Compound	Space group	System	Theory	Remark	Work function [eV]
(10-10) CaCdPb surface	P-62m	thickness t = 13.3 Å	r²SCAN	-	3.09
(001) La3PSe2 surface	Immm	thickness t = 6.4 Å	HSEsol	doubtful	2.55
CoNi3Cu2	P-3m1	(0001) surface, 6.1 Å film	HSE12s	doubtful	4.47
(101) Co2CuPt3 surface	P4/mmm	thickness t = 10.4 Å	HSE	-	4.59
Cs2TaF2Br4	C2/m	(110) surface, 6.1 Å film	r²SCAN	-	3.42
YbHg2	-	(11-20) film, about 10 Å thick, with Au for the outermost Hg	GGA-PBEsol	-	3.93
W2IrRh	P4/mmm	(110) surface, 3.9 Å film	r²SCAN	-	4.54
(010) Pd5V surface	Cmmm	thickness t = 5.7 Å	HISS	-	5.00
(100) HfSiW surface	Pnma	thickness t = 3.4 Å	r²SCAN	-	3.41
(110) Cu5Mg surface	C2/m	thickness t = 10.0 Å	HSEsol	-	4.39
(11-20) LiO3Ru surface	R3c	thickness t = 7.5 Å	r²SCAN	-	5.75
Ag8Cu	P-31m	(0001) surface, 13.9 Å film	GGA-PBEsol	-	4.54